{"compound": "Sc₃HfPt₁₂", "space_group": "No. 123", "system": "neutral platinum on the scandium site (Pt(Sc)) (site 2 of 2), 32-atom cell, from the pure elements", "method": "DFT (PBEsol)", "defect formation energy [eV]": 4.77}